gas-phase dissociative electron attachment e⁻ + ZnPh2 → ZnPh + Ph⁻
functional: PBE0-D3(BJ)//ωB97X-D3(BJ)
remark: not checked against measurements
thermochemical threshold energy at 0 K: 2.50 eV

displacement of one H2O from aqueous [Fe(H2O)6]³⁺ by Cl⁻ to form [FeCl(H2O)5]²⁺
functional: r2SCAN-D4/SMD//B3LYP-D4 with no outer waters
remark: the same calculation in ωB97M-V/SMD missed its lab check; the method's mean absolute error on like measurements is 8.8 log units
log10 of the binding constant at 25 °C: 16.9